Relaxed structures from a DFT study of these cases:
- a 2-atom Sb cluster on bare wurtzite ZnO(10-10)
- a single Sb adatom on bare wurtzite ZnO(10-10)
- a 3-atom Sb cluster on bare wurtzite ZnO(10-10)
- a 4-atom Sb cluster on bare wurtzite ZnO(10-10)
- a 5-atom Sb cluster on bare wurtzite ZnO(10-10)
- a 6-atom Sb cluster on bare wurtzite ZnO(10-10)

They can include metastable forms and reference structures, such as a clean host or a free molecule. Learned potentials proposed many of the starting structures, and made any amorphous part.

A slab (O64SbZn64, net moment 1 μB), relaxed in r2SCAN+rVV10 with the first 64 atoms held:
129
Lattice="12.9027 0 0 0 10.3924 0 0 0 27.8" pbc="T T F"
O 1.607 1.972 2
O 4.833 1.972 2
O 8.059 1.972 2
O 11.284 1.972 2
O 1.607 7.168 2
O 4.833 7.168 2
O 8.059 7.168 2
O 11.284 7.168 2
Zn 1.607 0.163 2.344
Zn 4.833 0.163 2.344
Zn 8.059 0.163 2.344
Zn 11.284 0.163 2.344
Zn 1.607 5.359 2.344
Zn 4.833 5.359 2.344
Zn 8.059 5.359 2.344
Zn 11.284 5.359 2.344
Zn 3.22 2.578 2.815
Zn 6.446 2.578 2.815
Zn 9.671 2.578 2.815
Zn 12.897 2.578 2.815
Zn 3.22 7.774 2.815
Zn 6.446 7.774 2.815
Zn 9.671 7.774 2.815
Zn 12.897 7.774 2.815
O 3.22 4.541 2.964
O 6.446 4.541 2.964
O 9.671 4.541 2.964
O 12.897 4.541 2.964
O 3.22 9.737 2.964
O 6.446 9.737 2.964
O 9.671 9.737 2.964
O 12.897 9.737 2.964
O 3.22 1.941 4.765
O 6.446 1.941 4.765
O 9.671 1.941 4.765
O 12.897 1.941 4.765
O 3.22 7.137 4.765
O 6.446 7.137 4.765
O 9.671 7.137 4.765
O 12.897 7.137 4.765
Zn 3.22 5.179 4.878
Zn 6.446 5.179 4.878
Zn 9.671 5.179 4.878
Zn 12.897 5.179 4.878
Zn 3.22 10.376 4.878
Zn 6.446 10.376 4.878
Zn 9.671 10.376 4.878
Zn 12.897 10.376 4.878
Zn 1.607 2.556 5.675
Zn 4.833 2.556 5.675
Zn 8.059 2.556 5.675
Zn 11.284 2.556 5.675
Zn 1.607 7.752 5.675
Zn 4.833 7.752 5.675
Zn 8.059 7.752 5.675
Zn 11.284 7.752 5.675
O 1.607 4.53 5.758
O 4.833 4.53 5.758
O 8.059 4.53 5.758
O 11.284 4.53 5.758
O 1.607 9.726 5.758
O 4.833 9.726 5.758
O 8.059 9.726 5.758
O 11.284 9.726 5.758
O 11.284 7.128 7.545
O 1.614 1.934 7.561
O 4.833 1.931 7.561
O 8.052 1.934 7.562
O 11.284 1.937 7.558
Zn 1.603 5.166 7.635
Zn 4.833 5.155 7.648
Zn 8.062 5.166 7.635
Zn 11.284 5.17 7.622
O 1.584 7.134 7.565
O 4.833 7.128 7.568
O 8.082 7.134 7.565
Zn 1.617 10.345 7.639
Zn 4.833 10.344 7.643
Zn 8.048 10.345 7.639
Zn 11.284 10.351 7.633
Zn 9.668 2.546 8.446
Zn 12.901 2.544 8.446
Zn 3.224 2.586 8.442
Zn 6.442 2.586 8.442
O 9.687 4.512 8.546
O 12.881 4.51 8.546
Zn 3.205 7.761 8.45
Zn 6.461 7.761 8.45
Zn 9.708 7.803 8.479
Zn 12.861 7.805 8.479
O 3.224 9.723 8.549
O 6.442 9.723 8.549
O 9.668 9.764 8.537
O 12.9 9.765 8.537
O 3.21 4.545 8.56
O 6.455 4.545 8.561
O 9.697 7.158 10.336
O 12.872 7.158 10.335
O 3.224 1.929 10.352
O 6.441 1.929 10.352
O 9.688 1.92 10.377
O 12.882 1.921 10.378
Zn 0.069 5.236 10.39
Zn 9.595 5.236 10.391
O 3.205 7.129 10.373
O 6.462 7.13 10.374
Zn 3.209 5.167 10.518
Zn 6.457 5.167 10.518
Zn 6.446 10.35 10.492
Zn 9.711 10.296 10.504
Zn 12.858 10.297 10.505
Zn 3.219 10.35 10.493
Zn 1.611 2.718 10.979
Zn 4.833 2.746 10.979
Zn 8.056 2.716 10.979
Zn 11.284 2.704 10.993
Zn 4.833 7.939 10.971
Zn 1.571 7.952 10.987
Zn 8.095 7.953 10.987
O 1.576 4.534 11.314
O 8.089 4.531 11.315
O 4.833 4.557 11.314
O 11.284 4.578 11.348
O 11.284 9.64 11.3
O 1.604 9.769 11.311
O 4.832 9.751 11.308
O 8.061 9.771 11.311
Zn 11.284 7.765 11.548
Sb 11.284 5.675 13.151

A slab (O64SbZn64, net moment 1 μB), relaxed in PBEsol with the first 64 atoms held:
129
Lattice="12.9027 0 0 0 10.3924 0 0 0 27.8" pbc="T T F"
O 1.607 1.972 2
O 4.833 1.972 2
O 8.059 1.972 2
O 11.284 1.972 2
O 1.607 7.168 2
O 4.833 7.168 2
O 8.059 7.168 2
O 11.284 7.168 2
Zn 1.607 0.163 2.344
Zn 4.833 0.163 2.344
Zn 8.059 0.163 2.344
Zn 11.284 0.163 2.344
Zn 1.607 5.359 2.344
Zn 4.833 5.359 2.344
Zn 8.059 5.359 2.344
Zn 11.284 5.359 2.344
Zn 3.22 2.578 2.815
Zn 6.446 2.578 2.815
Zn 9.671 2.578 2.815
Zn 12.897 2.578 2.815
Zn 3.22 7.774 2.815
Zn 6.446 7.774 2.815
Zn 9.671 7.774 2.815
Zn 12.897 7.774 2.815
O 3.22 4.541 2.964
O 6.446 4.541 2.964
O 9.671 4.541 2.964
O 12.897 4.541 2.964
O 3.22 9.737 2.964
O 6.446 9.737 2.964
O 9.671 9.737 2.964
O 12.897 9.737 2.964
O 3.22 1.941 4.765
O 6.446 1.941 4.765
O 9.671 1.941 4.765
O 12.897 1.941 4.765
O 3.22 7.137 4.765
O 6.446 7.137 4.765
O 9.671 7.137 4.765
O 12.897 7.137 4.765
Zn 3.22 5.179 4.878
Zn 6.446 5.179 4.878
Zn 9.671 5.179 4.878
Zn 12.897 5.179 4.878
Zn 3.22 10.376 4.878
Zn 6.446 10.376 4.878
Zn 9.671 10.376 4.878
Zn 12.897 10.376 4.878
Zn 1.607 2.556 5.675
Zn 4.833 2.556 5.675
Zn 8.059 2.556 5.675
Zn 11.284 2.556 5.675
Zn 1.607 7.752 5.675
Zn 4.833 7.752 5.675
Zn 8.059 7.752 5.675
Zn 11.284 7.752 5.675
O 1.607 4.53 5.758
O 4.833 4.53 5.758
O 8.059 4.53 5.758
O 11.284 4.53 5.758
O 1.607 9.726 5.758
O 4.833 9.726 5.758
O 8.059 9.726 5.758
O 11.284 9.726 5.758
O 1.613 1.934 7.565
O 4.833 1.931 7.564
O 8.053 1.934 7.566
O 11.284 1.938 7.563
Zn 1.604 5.165 7.64
Zn 8.061 5.165 7.64
Zn 11.284 5.169 7.627
O 1.585 7.134 7.568
O 4.833 7.128 7.571
O 8.08 7.134 7.568
O 11.284 7.13 7.55
Zn 1.617 10.344 7.644
Zn 4.833 10.342 7.648
Zn 8.049 10.344 7.644
Zn 11.284 10.35 7.639
Zn 4.833 5.154 7.653
Zn 3.224 2.586 8.449
Zn 6.442 2.586 8.449
Zn 9.668 2.547 8.455
Zn 12.901 2.546 8.456
Zn 3.206 7.762 8.458
Zn 6.46 7.762 8.458
Zn 9.707 7.804 8.487
Zn 12.862 7.805 8.487
O 3.211 4.546 8.574
O 6.455 4.546 8.574
O 9.687 4.515 8.561
O 12.882 4.515 8.561
O 3.223 9.726 8.561
O 6.443 9.726 8.561
O 9.668 9.765 8.551
O 12.9 9.765 8.551
O 9.694 7.162 10.349
O 12.874 7.162 10.349
O 3.225 1.93 10.364
O 6.441 1.93 10.364
O 9.685 1.919 10.39
O 12.883 1.919 10.391
Zn 0.077 5.241 10.409
Zn 9.588 5.24 10.41
O 3.206 7.131 10.384
O 6.46 7.131 10.384
Zn 3.209 5.17 10.538
Zn 6.456 5.17 10.539
Zn 9.71 10.296 10.524
Zn 12.858 10.296 10.524
Zn 3.22 10.352 10.513
Zn 6.445 10.352 10.513
Zn 1.611 2.734 10.974
Zn 8.055 2.733 10.974
Zn 11.284 2.713 10.991
Zn 4.833 2.766 10.969
Zn 1.574 7.97 10.98
Zn 4.833 7.954 10.966
Zn 8.092 7.971 10.98
O 1.579 4.542 11.349
O 8.087 4.541 11.349
O 4.833 4.569 11.347
O 11.284 9.65 11.331
O 1.606 9.781 11.341
O 4.833 9.76 11.339
O 8.06 9.782 11.341
O 11.284 4.582 11.363
Zn 11.284 7.773 11.56
Sb 11.284 5.699 13.156

A slab (O64SbZn64, net moment 1 μB), relaxed in rev-vdW-DF2 with the first 64 atoms held:
129
Lattice="12.9027 0 0 0 10.3924 0 0 0 27.8" pbc="T T F"
O 1.607 1.972 2
O 4.833 1.972 2
O 8.059 1.972 2
O 11.284 1.972 2
O 1.607 7.168 2
O 4.833 7.168 2
O 8.059 7.168 2
O 11.284 7.168 2
Zn 1.607 0.163 2.344
Zn 4.833 0.163 2.344
Zn 8.059 0.163 2.344
Zn 11.284 0.163 2.344
Zn 1.607 5.359 2.344
Zn 4.833 5.359 2.344
Zn 8.059 5.359 2.344
Zn 11.284 5.359 2.344
Zn 3.22 2.578 2.815
Zn 6.446 2.578 2.815
Zn 9.671 2.578 2.815
Zn 12.897 2.578 2.815
Zn 3.22 7.774 2.815
Zn 6.446 7.774 2.815
Zn 9.671 7.774 2.815
Zn 12.897 7.774 2.815
O 3.22 4.541 2.964
O 6.446 4.541 2.964
O 9.671 4.541 2.964
O 12.897 4.541 2.964
O 3.22 9.737 2.964
O 6.446 9.737 2.964
O 9.671 9.737 2.964
O 12.897 9.737 2.964
O 3.22 1.941 4.765
O 6.446 1.941 4.765
O 9.671 1.941 4.765
O 12.897 1.941 4.765
O 3.22 7.137 4.765
O 6.446 7.137 4.765
O 9.671 7.137 4.765
O 12.897 7.137 4.765
Zn 3.22 5.179 4.878
Zn 6.446 5.179 4.878
Zn 9.671 5.179 4.878
Zn 12.897 5.179 4.878
Zn 3.22 10.376 4.878
Zn 6.446 10.376 4.878
Zn 9.671 10.376 4.878
Zn 12.897 10.376 4.878
Zn 1.607 2.556 5.675
Zn 4.833 2.556 5.675
Zn 8.059 2.556 5.675
Zn 11.284 2.556 5.675
Zn 1.607 7.752 5.675
Zn 4.833 7.752 5.675
Zn 8.059 7.752 5.675
Zn 11.284 7.752 5.675
O 1.607 4.53 5.758
O 4.833 4.53 5.758
O 8.059 4.53 5.758
O 11.284 4.53 5.758
O 1.607 9.726 5.758
O 4.833 9.726 5.758
O 8.059 9.726 5.758
O 11.284 9.726 5.758
O 1.614 1.935 7.587
O 4.833 1.933 7.586
O 8.052 1.935 7.587
O 11.284 1.938 7.583
O 1.584 7.136 7.591
O 4.833 7.13 7.593
O 8.082 7.136 7.591
O 11.284 7.131 7.572
Zn 4.833 5.145 7.678
Zn 1.604 5.156 7.664
Zn 8.061 5.156 7.664
Zn 11.284 5.16 7.651
Zn 1.617 10.334 7.669
Zn 4.833 10.333 7.672
Zn 8.049 10.335 7.669
Zn 11.284 10.34 7.662
Zn 9.668 2.533 8.511
Zn 12.901 2.531 8.512
Zn 3.224 2.573 8.509
Zn 6.442 2.573 8.509
Zn 3.205 7.748 8.518
Zn 6.46 7.748 8.518
Zn 9.707 7.789 8.549
Zn 12.861 7.79 8.549
O 3.211 4.546 8.633
O 6.455 4.546 8.633
O 9.687 4.513 8.616
O 12.882 4.512 8.616
O 3.223 9.725 8.62
O 6.442 9.725 8.62
O 9.668 9.764 8.609
O 12.9 9.765 8.609
O 3.224 1.926 10.44
O 6.442 1.926 10.44
O 9.7 7.155 10.429
O 12.868 7.155 10.428
O 9.686 1.916 10.463
O 12.883 1.916 10.463
Zn 0.071 5.223 10.481
Zn 9.594 5.223 10.482
O 3.205 7.126 10.461
O 6.462 7.126 10.462
Zn 3.209 5.154 10.616
Zn 6.457 5.154 10.617
Zn 3.219 10.336 10.589
Zn 6.446 10.336 10.588
Zn 9.71 10.281 10.599
Zn 12.858 10.282 10.6
Zn 1.611 2.708 11.122
Zn 4.833 2.736 11.12
Zn 8.056 2.706 11.122
Zn 11.284 2.686 11.133
Zn 1.57 7.941 11.128
Zn 4.833 7.928 11.115
Zn 8.097 7.942 11.129
O 11.284 9.649 11.446
O 1.572 4.536 11.462
O 8.093 4.534 11.462
O 4.833 4.559 11.465
O 11.284 4.572 11.485
O 1.605 9.772 11.458
O 4.833 9.753 11.456
O 8.06 9.773 11.458
Zn 11.284 7.761 11.698
Sb 11.284 5.673 13.302

A slab (O64Sb2Zn64), relaxed in r2SCAN+rVV10 with the first 64 atoms held:
130
Lattice="12.9027 0 0 0 10.3924 0 0 0 27.8" pbc="T T F"
O 1.607 1.972 2
O 4.833 1.972 2
O 8.059 1.972 2
O 11.284 1.972 2
O 1.607 7.168 2
O 4.833 7.168 2
O 8.059 7.168 2
O 11.284 7.168 2
Zn 1.607 0.163 2.344
Zn 4.833 0.163 2.344
Zn 8.059 0.163 2.344
Zn 11.284 0.163 2.344
Zn 1.607 5.359 2.344
Zn 4.833 5.359 2.344
Zn 8.059 5.359 2.344
Zn 11.284 5.359 2.344
Zn 3.22 2.578 2.815
Zn 6.446 2.578 2.815
Zn 9.671 2.578 2.815
Zn 12.897 2.578 2.815
Zn 3.22 7.774 2.815
Zn 6.446 7.774 2.815
Zn 9.671 7.774 2.815
Zn 12.897 7.774 2.815
O 3.22 4.541 2.964
O 6.446 4.541 2.964
O 9.671 4.541 2.964
O 12.897 4.541 2.964
O 3.22 9.737 2.964
O 6.446 9.737 2.964
O 9.671 9.737 2.964
O 12.897 9.737 2.964
O 3.22 1.941 4.765
O 6.446 1.941 4.765
O 9.671 1.941 4.765
O 12.897 1.941 4.765
O 3.22 7.137 4.765
O 6.446 7.137 4.765
O 9.671 7.137 4.765
O 12.897 7.137 4.765
Zn 3.22 5.179 4.878
Zn 6.446 5.179 4.878
Zn 9.671 5.179 4.878
Zn 12.897 5.179 4.878
Zn 3.22 10.376 4.878
Zn 6.446 10.376 4.878
Zn 9.671 10.376 4.878
Zn 12.897 10.376 4.878
Zn 1.607 2.556 5.675
Zn 4.833 2.556 5.675
Zn 8.059 2.556 5.675
Zn 11.284 2.556 5.675
Zn 1.607 7.752 5.675
Zn 4.833 7.752 5.675
Zn 8.059 7.752 5.675
Zn 11.284 7.752 5.675
O 1.607 4.53 5.758
O 4.833 4.53 5.758
O 8.059 4.53 5.758
O 11.284 4.53 5.758
O 1.607 9.726 5.758
O 4.833 9.726 5.758
O 8.059 9.726 5.758
O 11.284 9.726 5.758
O 1.576 1.928 7.534
O 4.864 1.928 7.534
O 8.031 1.962 7.596
O 11.312 1.962 7.596
Zn 1.54 5.177 7.591
Zn 4.9 5.177 7.591
O 1.588 7.141 7.56
O 4.852 7.141 7.56
O 8.054 7.114 7.567
O 11.289 7.114 7.567
Zn 1.589 10.358 7.637
Zn 4.851 10.358 7.637
Zn 8.054 10.373 7.642
Zn 11.288 10.373 7.642
Zn 8.049 5.132 7.666
Zn 11.293 5.132 7.666
O 3.22 4.507 8.329
Zn 3.22 2.53 8.404
Zn 3.22 7.817 8.38
Zn 9.671 7.773 8.442
Zn 0.044 2.569 8.54
Zn 6.396 2.569 8.54
Zn 9.671 2.577 8.461
Zn 6.458 7.785 8.466
Zn 12.884 7.785 8.466
O 3.22 9.75 8.517
O 9.671 9.737 8.54
O 0.018 4.545 8.623
O 6.422 4.545 8.623
O 9.671 4.54 8.581
O 6.453 9.742 8.57
O 12.889 9.742 8.57
Zn 3.22 5.155 10.086
O 3.22 1.995 10.236
O 3.22 7.104 10.269
Zn 3.22 0.055 10.447
O 9.671 1.957 10.393
O 0.022 7.102 10.383
O 6.418 7.102 10.383
O 9.671 7.131 10.366
Zn 0.011 0.02 10.518
Zn 6.429 0.02 10.519
O 0.086 2.005 10.465
O 6.354 2.005 10.465
Zn 9.671 5.16 10.539
Zn 9.671 10.371 10.491
Zn 0.053 5.136 10.56
Zn 6.387 5.136 10.56
Zn 1.64 7.959 10.948
Zn 4.8 7.959 10.948
Zn 8.032 2.737 11.012
Zn 11.311 2.737 11.012
Zn 8.041 7.947 10.962
Zn 11.301 7.947 10.962
O 8.026 4.564 11.339
O 11.316 4.564 11.339
O 1.634 9.76 11.281
O 4.806 9.759 11.281
O 8.049 9.761 11.288
O 11.294 9.761 11.288
O 1.808 4.596 11.379
O 4.632 4.596 11.379
Zn 1.723 2.458 11.479
Zn 4.718 2.458 11.48
Sb 3.22 4.85 12.915
Sb 3.22 2.22 13.68

A slab (O64Sb2Zn64), relaxed in PBEsol with the first 64 atoms held:
130
Lattice="12.9027 0 0 0 10.3924 0 0 0 27.8" pbc="T T F"
O 1.607 1.972 2
O 4.833 1.972 2
O 8.059 1.972 2
O 11.284 1.972 2
O 1.607 7.168 2
O 4.833 7.168 2
O 8.059 7.168 2
O 11.284 7.168 2
Zn 1.607 0.163 2.344
Zn 4.833 0.163 2.344
Zn 8.059 0.163 2.344
Zn 11.284 0.163 2.344
Zn 1.607 5.359 2.344
Zn 4.833 5.359 2.344
Zn 8.059 5.359 2.344
Zn 11.284 5.359 2.344
Zn 3.22 2.578 2.815
Zn 6.446 2.578 2.815
Zn 9.671 2.578 2.815
Zn 12.897 2.578 2.815
Zn 3.22 7.774 2.815
Zn 6.446 7.774 2.815
Zn 9.671 7.774 2.815
Zn 12.897 7.774 2.815
O 3.22 4.541 2.964
O 6.446 4.541 2.964
O 9.671 4.541 2.964
O 12.897 4.541 2.964
O 3.22 9.737 2.964
O 6.446 9.737 2.964
O 9.671 9.737 2.964
O 12.897 9.737 2.964
O 3.22 1.941 4.765
O 6.446 1.941 4.765
O 9.671 1.941 4.765
O 12.897 1.941 4.765
O 3.22 7.137 4.765
O 6.446 7.137 4.765
O 9.671 7.137 4.765
O 12.897 7.137 4.765
Zn 3.22 5.179 4.878
Zn 6.446 5.179 4.878
Zn 9.671 5.179 4.878
Zn 12.897 5.179 4.878
Zn 3.22 10.376 4.878
Zn 6.446 10.376 4.878
Zn 9.671 10.376 4.878
Zn 12.897 10.376 4.878
Zn 1.607 2.556 5.675
Zn 4.833 2.556 5.675
Zn 8.059 2.556 5.675
Zn 11.284 2.556 5.675
Zn 1.607 7.752 5.675
Zn 4.833 7.752 5.675
Zn 8.059 7.752 5.675
Zn 11.284 7.752 5.675
O 1.607 4.53 5.758
O 4.833 4.53 5.758
O 8.059 4.53 5.758
O 11.284 4.53 5.758
O 1.607 9.726 5.758
O 4.833 9.726 5.758
O 8.059 9.726 5.758
O 11.284 9.726 5.758
O 1.577 1.929 7.539
O 4.863 1.929 7.539
O 8.032 1.96 7.598
O 11.311 1.96 7.598
Zn 1.542 5.174 7.599
Zn 4.898 5.174 7.598
O 1.588 7.14 7.564
O 4.851 7.14 7.564
O 8.054 7.114 7.57
O 11.289 7.114 7.57
Zn 1.591 10.357 7.642
Zn 4.849 10.357 7.642
Zn 8.055 10.371 7.647
Zn 11.288 10.371 7.647
Zn 8.05 5.132 7.67
Zn 11.293 5.132 7.67
O 3.22 4.505 8.347
Zn 3.22 2.525 8.422
Zn 3.22 7.814 8.392
Zn 0.043 2.567 8.548
Zn 6.397 2.567 8.548
Zn 9.671 2.576 8.467
Zn 6.458 7.785 8.473
Zn 9.671 7.772 8.45
Zn 12.885 7.785 8.473
O 3.22 9.749 8.532
O 0.016 4.544 8.631
O 6.424 4.544 8.631
O 9.671 4.54 8.591
O 6.452 9.743 8.581
O 9.671 9.737 8.553
O 12.891 9.743 8.581
Zn 3.22 5.152 10.109
O 3.22 1.986 10.256
O 3.22 7.102 10.29
O 9.671 1.952 10.403
O 0.018 7.102 10.394
O 6.423 7.102 10.394
O 9.671 7.127 10.378
Zn 0.011 0.014 10.537
Zn 3.22 0.048 10.471
Zn 6.429 0.014 10.537
O 0.082 1.998 10.476
O 6.358 1.997 10.476
Zn 9.671 10.368 10.509
Zn 0.044 5.138 10.573
Zn 6.396 5.138 10.573
Zn 9.671 5.157 10.555
Zn 1.636 7.968 10.946
Zn 4.804 7.968 10.946
Zn 8.034 2.748 11.005
Zn 11.309 2.748 11.005
Zn 8.044 7.96 10.957
Zn 11.299 7.96 10.957
O 1.633 9.762 11.317
O 4.807 9.761 11.317
O 8.05 9.768 11.318
O 11.293 9.768 11.318
O 1.794 4.588 11.388
O 4.646 4.588 11.388
O 8.03 4.568 11.367
O 11.313 4.568 11.367
Zn 1.716 2.461 11.493
Zn 4.724 2.461 11.493
Sb 3.22 4.831 12.935
Sb 3.22 2.2 13.68

A slab (O64Sb2Zn64), relaxed in rev-vdW-DF2 with the first 64 atoms held:
130
Lattice="12.9027 0 0 0 10.3924 0 0 0 27.8" pbc="T T F"
O 1.607 1.972 2
O 4.833 1.972 2
O 8.059 1.972 2
O 11.284 1.972 2
O 1.607 7.168 2
O 4.833 7.168 2
O 8.059 7.168 2
O 11.284 7.168 2
Zn 1.607 0.163 2.344
Zn 4.833 0.163 2.344
Zn 8.059 0.163 2.344
Zn 11.284 0.163 2.344
Zn 1.607 5.359 2.344
Zn 4.833 5.359 2.344
Zn 8.059 5.359 2.344
Zn 11.284 5.359 2.344
Zn 3.22 2.578 2.815
Zn 6.446 2.578 2.815
Zn 9.671 2.578 2.815
Zn 12.897 2.578 2.815
Zn 3.22 7.774 2.815
Zn 6.446 7.774 2.815
Zn 9.671 7.774 2.815
Zn 12.897 7.774 2.815
O 3.22 4.541 2.964
O 6.446 4.541 2.964
O 9.671 4.541 2.964
O 12.897 4.541 2.964
O 3.22 9.737 2.964
O 6.446 9.737 2.964
O 9.671 9.737 2.964
O 12.897 9.737 2.964
O 3.22 1.941 4.765
O 6.446 1.941 4.765
O 9.671 1.941 4.765
O 12.897 1.941 4.765
O 3.22 7.137 4.765
O 6.446 7.137 4.765
O 9.671 7.137 4.765
O 12.897 7.137 4.765
Zn 3.22 5.179 4.878
Zn 6.446 5.179 4.878
Zn 9.671 5.179 4.878
Zn 12.897 5.179 4.878
Zn 3.22 10.376 4.878
Zn 6.446 10.376 4.878
Zn 9.671 10.376 4.878
Zn 12.897 10.376 4.878
Zn 1.607 2.556 5.675
Zn 4.833 2.556 5.675
Zn 8.059 2.556 5.675
Zn 11.284 2.556 5.675
Zn 1.607 7.752 5.675
Zn 4.833 7.752 5.675
Zn 8.059 7.752 5.675
Zn 11.284 7.752 5.675
O 1.607 4.53 5.758
O 4.833 4.53 5.758
O 8.059 4.53 5.758
O 11.284 4.53 5.758
O 1.607 9.726 5.758
O 4.833 9.726 5.758
O 8.059 9.726 5.758
O 11.284 9.726 5.758
O 1.578 1.931 7.561
O 4.862 1.931 7.561
O 8.032 1.962 7.621
O 11.311 1.962 7.621
Zn 1.541 5.163 7.622
Zn 4.899 5.163 7.622
O 1.587 7.14 7.583
O 4.853 7.14 7.583
O 8.055 7.116 7.592
O 11.288 7.116 7.592
Zn 8.05 5.123 7.696
Zn 11.292 5.123 7.696
Zn 1.589 10.348 7.664
Zn 4.851 10.348 7.664
Zn 8.055 10.363 7.672
Zn 11.288 10.363 7.672
O 3.22 4.503 8.405
Zn 3.22 7.799 8.447
Zn 3.22 2.508 8.484
Zn 9.671 2.564 8.527
Zn 6.458 7.771 8.531
Zn 9.671 7.76 8.509
Zn 12.885 7.771 8.531
Zn 0.044 2.555 8.605
Zn 6.396 2.555 8.605
O 3.22 9.747 8.583
O 6.453 9.744 8.64
O 9.671 9.738 8.613
O 12.89 9.744 8.64
O 0.017 4.545 8.691
O 6.423 4.545 8.691
O 9.671 4.542 8.653
Zn 3.22 5.125 10.187
O 3.22 1.993 10.34
O 3.22 7.092 10.358
Zn 3.22 0.04 10.533
O 9.671 1.951 10.48
O 0.019 7.098 10.468
O 6.421 7.098 10.468
O 9.671 7.125 10.454
Zn 0.011 0.003 10.613
Zn 6.429 0.003 10.613
O 0.085 1.998 10.55
O 6.356 1.998 10.55
Zn 9.671 5.146 10.636
Zn 9.671 10.356 10.587
Zn 0.045 5.124 10.654
Zn 6.395 5.124 10.654
Zn 1.641 7.946 11.084
Zn 4.799 7.946 11.084
Zn 8.042 7.937 11.105
Zn 11.3 7.937 11.106
Zn 8.033 2.724 11.153
Zn 11.31 2.724 11.153
O 1.638 9.758 11.427
O 4.803 9.758 11.427
O 8.049 9.764 11.436
O 11.293 9.763 11.436
O 1.802 4.592 11.51
O 4.638 4.592 11.51
O 8.028 4.563 11.489
O 11.314 4.563 11.489
Zn 1.715 2.444 11.615
Zn 4.726 2.444 11.614
Sb 3.22 4.867 13.065
Sb 3.22 2.204 13.824

A slab (O64Sb3Zn64, net moment 1 μB), relaxed in r2SCAN+rVV10 with the first 64 atoms held:
131
Lattice="12.9027 0 0 0 10.3924 0 0 0 27.8" pbc="T T F"
O 1.607 1.972 2
O 4.833 1.972 2
O 8.059 1.972 2
O 11.284 1.972 2
O 1.607 7.168 2
O 4.833 7.168 2
O 8.059 7.168 2
O 11.284 7.168 2
Zn 1.607 0.163 2.344
Zn 4.833 0.163 2.344
Zn 8.059 0.163 2.344
Zn 11.284 0.163 2.344
Zn 1.607 5.359 2.344
Zn 4.833 5.359 2.344
Zn 8.059 5.359 2.344
Zn 11.284 5.359 2.344
Zn 3.22 2.578 2.815
Zn 6.446 2.578 2.815
Zn 9.671 2.578 2.815
Zn 12.897 2.578 2.815
Zn 3.22 7.774 2.815
Zn 6.446 7.774 2.815
Zn 9.671 7.774 2.815
Zn 12.897 7.774 2.815
O 3.22 4.541 2.964
O 6.446 4.541 2.964
O 9.671 4.541 2.964
O 12.897 4.541 2.964
O 3.22 9.737 2.964
O 6.446 9.737 2.964
O 9.671 9.737 2.964
O 12.897 9.737 2.964
O 3.22 1.941 4.765
O 6.446 1.941 4.765
O 9.671 1.941 4.765
O 12.897 1.941 4.765
O 3.22 7.137 4.765
O 6.446 7.137 4.765
O 9.671 7.137 4.765
O 12.897 7.137 4.765
Zn 3.22 5.179 4.878
Zn 6.446 5.179 4.878
Zn 9.671 5.179 4.878
Zn 12.897 5.179 4.878
Zn 3.22 10.376 4.878
Zn 6.446 10.376 4.878
Zn 9.671 10.376 4.878
Zn 12.897 10.376 4.878
Zn 1.607 2.556 5.675
Zn 4.833 2.556 5.675
Zn 8.059 2.556 5.675
Zn 11.284 2.556 5.675
Zn 1.607 7.752 5.675
Zn 4.833 7.752 5.675
Zn 8.059 7.752 5.675
Zn 11.284 7.752 5.675
O 1.607 4.53 5.758
O 4.833 4.53 5.758
O 8.059 4.53 5.758
O 11.284 4.53 5.758
O 1.607 9.726 5.758
O 4.833 9.726 5.758
O 8.059 9.726 5.758
O 11.284 9.726 5.758
O 11.279 1.929 7.546
O 1.608 1.943 7.564
O 4.852 1.945 7.58
O 8.066 1.938 7.559
Zn 4.823 5.147 7.644
Zn 1.613 5.151 7.636
Zn 8.042 5.15 7.632
Zn 11.288 5.171 7.611
O 1.604 7.126 7.564
O 4.829 7.125 7.56
O 8.057 7.127 7.563
O 11.285 7.138 7.561
Zn 1.61 10.361 7.638
Zn 4.838 10.362 7.643
Zn 8.057 10.36 7.64
Zn 11.282 10.354 7.64
Zn 12.875 2.572 8.447
Zn 3.22 7.777 8.445
Zn 6.441 7.783 8.441
Zn 9.668 7.784 8.438
Zn 12.897 7.779 8.445
Zn 3.225 2.575 8.457
Zn 6.48 2.568 8.499
Zn 9.68 2.562 8.48
O 6.438 4.532 8.54
O 9.684 4.534 8.503
O 12.884 4.543 8.54
O 9.67 9.735 8.549
O 12.9 9.732 8.545
O 3.21 4.537 8.566
O 3.221 9.737 8.551
O 6.448 9.741 8.558
O 9.686 1.967 10.348
O 12.893 1.959 10.323
O 6.434 7.121 10.347
O 3.222 1.944 10.379
O 6.512 1.956 10.418
Zn 0.017 5.145 10.426
Zn 9.631 5.136 10.373
O 3.211 7.125 10.361
O 9.697 7.106 10.35
O 12.876 7.111 10.368
Zn 9.648 0.001 10.489
Zn 6.42 5.148 10.48
Zn 3.203 5.156 10.519
Zn 0.008 10.385 10.477
Zn 3.221 10.368 10.499
Zn 6.465 10.377 10.514
Zn 1.595 2.734 11.013
Zn 4.862 2.73 10.991
Zn 1.594 7.942 10.971
Zn 8.064 7.907 10.964
Zn 4.831 7.953 10.967
Zn 11.277 7.98 10.978
Zn 11.292 2.431 11.339
Zn 8.116 2.695 11.271
O 4.818 4.548 11.322
O 11.262 4.514 11.327
O 1.574 4.558 11.342
O 8.057 4.586 11.25
O 8.069 9.716 11.312
O 1.603 9.752 11.307
O 4.839 9.764 11.307
O 11.284 9.789 11.294
Sb 11.178 4.824 13.381
Sb 9.082 2.989 13.9
Sb 11.733 2.113 13.959
